DFT results

| crystal | space group | method | result |
|---|---|---|---|
| IrCo2Ag | P4/mmm | PET-OMat-S (machine-learned potential) | C44 96.46 GPa; ν_VRH 0.327; polycrystalline longitudinal sound velocity 4.583 km s⁻¹; transverse wave speed cT in a polycrystalline solid 2.325 km s⁻¹; Debye temperature ΘD from the average sound velocity 324.7 K |
| SrCo5In | R-3m | PBE | mean atomic volume 15.7 Å³ per atom |